Q: What does DFT-PBEsol give for ScCd$_3$AlO$_6$ in #160 (at 12 GPa)?
A: The lowest optical phonon frequency at Γ (imaginary shown as negative) is -35.49 1/cm.

Q: What does DFT-PBEsol give for Ge$_2$SiN$_4$ in #74?
A: The lowest optical phonon frequency at Γ (imaginary shown as negative) is 176.1 1/cm, the Tr(κ$_L$)/3 at room temperature is 54.87 W/m-K and the isotropic average of the lattice thermal conductivity tensor at room temperature in the absence of isotopic disorder is 58.77 W/m-K.

Q: What does rVV10 give for HfZrPtSe$_6$ in #156?
A: The lowest optical phonon frequency at Γ (imaginary shown as negative) is 20.45 1/cm.

Task: estimate the DFT-r2SCAN result for HfAg5 in P4/mmm (+2% biaxial strain in the (001) plane).
Answer: lowest optical phonon frequency at Γ (imaginary shown as negative) 56.89 1/cm

Q: What does DFT (LDA) give for BiAlO2S in P4mm?
A: The lowest optical phonon frequency at Γ (imaginary shown as negative) is 133.8 1/cm.

Q: What does vdW-DF3-opt2 give for TiNbVW in #216 (+0.75% biaxial strain in the (001) plane)?
A: The lowest optical phonon frequency at Γ (imaginary shown as negative) is 160.1 1/cm.

Task: estimate the PET-OMAD-S (machine-learned potential) result for ScTiW$_4$ in #216.
Answer: lowest optical phonon frequency at Γ (imaginary shown as negative) 138.9 1/cm

Task: estimate the PET-MAD-S 1.6+D3(BJ) (machine-learned potential) result for LaH2I in P-3m1 (+1.8% shear strain between [11-20] and [0001]).
Answer: lowest optical phonon frequency at Γ (imaginary shown as negative) 33.79 1/cm